Formula; Space group; Case; Functional; Spin-up minus spin-down p occupation in the atom's PAW sphere [electrons]
HfZrO4; Pc; N on O's site next to Y on Zr's site, polar orthorhombic phase, Hf and Zr in alternate (001) planes, charge +1, spin 1/2, on the O site with 2 Hf and 1 Zr at a mean 2.11 Å, about C1 symmetry, nucleus: O with 2 Zr at 2.04 to 2.12 Å and 1 Hf at 2.20 Å, 2.61 Å from the atom with the most spin; HSE06 hybrid DFT; 0.022